Calculated properties

- gas-phase reaction InCl2(OMe) → InCl(OMe) + Cl: PBE0-D3(BJ) length of the In-Cl bond to the dissociating ligand before dissociation 2.310 angstrom, total Wiberg-Mayer bond order to the dissociating ligand 0.90, relaxed force constant of the bond that breaks 215 N/m, q_Bader(LG), reactant (LG = leaving group) -0.57 e, D_e (frozen fragment geometries) 367 kJ mol⁻¹
- gas-phase reaction InCl2 → InCl + Cl: PBE0-D3(BJ) length of the In-Cl bond to the dissociating ligand before dissociation 2.352 angstrom, total Wiberg-Mayer bond order to the dissociating ligand 0.95, relaxed force constant of the bond that breaks 178 N/m, q_Bader(LG), reactant (LG = leaving group) -0.56 e, D_e (frozen fragment geometries) 196 kJ mol⁻¹